Calculated properties

r2SCAN+rVV10 predicts that the (01-15) face of KV2Te3 (R-3m, #166) has an E_surf of 0.47 J/m².
DFT-r2SCAN gives the (001) face of CaFe2O4-type CdRh2O4 an E_surf of 1.31 J/m².
DFT-r2SCAN predicts that the (001) face of Sc3Ni2Al4 (Cmcm, #63) has an E_surf of 1.78 J/m².
r2SCAN+rVV10 gives the (111) face of Sb4SiSe8 (F-43m, #216) an E_surf of 0.35 J/m².
DFT-r2SCAN gives the (331) surface of PtZnSn (F-43m) an E_surf of 0.99 J/m².
DFT-r2SCAN gives the (10-11) face of Sc2BiSe (P63/mmc, #194) an E_surf of 0.79 J/m².
DFT-r2SCAN predicts that the (100) face of Lu4GeSe3 (I4/mmm, #139) has an E_surf of 0.67 J/m².
r2SCAN+rVV10 predicts that the (112) face of LaAgSb2 (P4/nmm, #129) has an E_surf of 0.94 J/m².
DFT-r2SCAN gives the (001) face of Zn17CrW18N36 (C2/m, #12) an E_surf of 1.82 J/m².
r2SCAN+rVV10 gives the (012) surface of BaHfSe3 (P-1) an E_surf of 0.46 J/m².
r2SCAN+rVV10 predicts that the (201) face of Na3SbTe3 (P213, #198) has an E_surf of 0.36 J/m².
DFT-r2SCAN predicts that the (100) face of BeCdSi2As4 (I-4, #82) has an E_surf of 0.70 J/m².
DFT-r2SCAN predicts that the (113) surface of Cu2HgGeTe2S2 (Fmm2) has an E_surf of 0.30 J/m².
DFT-r2SCAN gives the (010) face of FeCo6Al5 (Cmmm, #65) an E_surf of 2.12 J/m².
r2SCAN+rVV10 predicts that the (01-12) surface of calcite LuBO3 (R-3c) has an E_surf of 1.32 J/m².
DFT-r2SCAN gives the (110) surface of Pd6B (C2/c) an E_surf of 1.68 J/m².
DFT-r2SCAN gives the (110) face of Na15Pb4 (I-43d, #220) an E_surf of 0.31 J/m².
DFT-r2SCAN predicts that the (100) surface of Sc6Co2Al (Immm) (no spin) has an E_surf of 1.37 J/m².
DFT-r2SCAN predicts that the (001) surface of VNi15Sn4 (P4/mmm) (no spin) has an E_surf of 1.87 J/m².
DFT-r2SCAN gives the (210) surface of La32GeN31 (Pm-3m) an E_surf of 0.74 J/m².
DFT-r2SCAN predicts that the (121) face of CoIn8(PF6)7F6 (P-1, #2) (remark: perhaps lowered by a distortion) has an E_surf of 0.06 J/m².
DFT-r2SCAN predicts that the (211) face of MgCu8 (I4/mmm, #139) has an E_surf of 1.58 J/m².
r2SCAN+rVV10 gives the (11-20) face of LiGe3SbTe5 (R3m, #160) an E_surf of 0.48 J/m².
DFT (LDA) gives the (10-11) face of kotulskite (PdTe) an E_surf of 0.63 J/m².